First-principles data

formula & symmetry & case & method & remark & result \\
\hline
AlSc & Pm-3m & substitutional Sb impurity at the Al site & optB86b-vdW on r2SCAN geometries & not checked against measurements & Sb impurity formation energy, referenced to bulk Sb and bulk Al 0.23 eV \\
amorphous In2O3 & - & O atom (bonded to 3 In; to 4 In without the defect; 3.06 Å from the defect) at an O vacancy holding one H (charge +1; as H on metal; the missing O was bonded to 4 In; nearest metals In at 2.0 Å, In at 2.3 Å, In at 2.4 Å, In at 2.8 Å and In at 4.0 Å) & LAK on r2SCAN geometries & such values missed their lab check; a learned potential made the glass & ¹⁷O C_Q 4.65 MHz \\
amorphous In-Ga oxide (In:Ga = 1:2) & - & Ga atom (bonded to 5 O; 2.87 Å from the defect) at an O vacancy holding one H (charge +1; as H on metal; the missing O was bonded to 3 Ga; nearest metals Ga at 1.9 Å, Ga at 2.3 Å, Ga at 2.7 Å, Ga at 2.9 Å and Ga at 2.9 Å) & HSE06 on r2SCAN geometries & such values missed their lab check; a learned potential made the glass & C_Q (e²qQ/h) of ⁷¹Ga -10.4 MHz \\
gas-phase dissociation GaMe2(SiMe3) → GaMe2 + SiMe3 & - & - & CCSD(T)//ωB97X-D3(BJ) & not checked against measurements & BDE(0 K) 3.00 eV \\